DFT results

* Ca4GeP4 (#137), Ca_Ge center, in the growth limit that most favours this defect: r2SCAN with HSE06 band edges (remark: further charges may be stable) formation energy with Fermi level in mid gap 3.27 eV
* zirconium oxide sulfide (ZrOS) (#198), O_i center: r2SCAN with HSE06 band edges transition level above valence band (+2/+1) 0.37 eV, transition level below conduction band (+2/+1) 3.17 eV, transition level above valence band (+1/0) 0.57 eV, transition level below conduction band (+1/0) 2.97 eV, transition level above valence band (0/-2) 2.75 eV, transition level below conduction band (0/-2) 0.79 eV
* monoclinic HfO2 (P21/c), Mg on Hf's site next to Si on Hf's site: r2SCAN (remark: some electrons of Mg_Hf–Si_Hf(-4) may be the host's own; Mg_Hf–Si_Hf(-4) may not be converged; some electrons of Si_Hf(-2) may be the host's own) binding energy (positive if they attract) (Mg_Hf(-2) + Si_Hf(-2) → Mg_Hf–Si_Hf(-4)) -0.30 eV
* BiHgN (bismuth mercury nitride) (#2), (011) facet, terminated by Hg (out of BiHg), with N beneath: r2SCAN+rVV10 work function 4.35 eV
* RuAsP (#31), Se_P center, in the growth limit that most favours this defect: r2SCAN with HSE06 band edges (remark: further charges may be stable) formation energy with Fermi level in mid gap 0.24 eV
* C15 Co2Hf, (100) facet, terminated by a half layer of Hf, with 2 Co beneath: r2SCAN surface energy 2.59 J/m²
* beta-Ge3N4 (P63/m): r2SCAN energy above hull 0.0 meV/atom, cohesive energy 4.56 eV/atom, density 5.27 g/cm³; vs measured: Ge3N4 (phase not stated): density 5.25 g/cm³ (300 K)
* K2NiF4-type dibarium stannate, Vac_Ba center: r2SCAN with HSE06 band edges unpaired electrons (charge +2) 0.00, unpaired electrons (charge -1) 1, unpaired electrons (charge -2) 0.00
* Na14Mg2Te9 (sodium magnesium telluride) (#147), Vac_Te center, Wyck. 1a, frac. coords. 0 0 0, most defect-favoring growth limit: r2SCAN+rVV10 with HSE06 band edges (remark: further charges may be stable) formation energy with Fermi level in mid gap 1.34 eV
* Cr4Al11 (P-1), (001) surface, ending in Cr over Al: r2SCAN outer atoms move out from slab middle (Cr) -0.10 Å
* CaTi5O11 (calcium titanium oxide) (#62), Vac_O^× center, 4c site (0.42, 0.25, 0.5), under O-rich conditions: r2SCAN unrelaxed formation energy 5.86 eV
* HgCd7Te8 (mercury cadmium telluride) (#216), N_Te center, 16e site at (0.38, 0.38, 0.38), most favorable growth conditions for the defect: r2SCAN+rVV10 with HSE06 band edges formation energy with Fermi level in mid gap 3.56 eV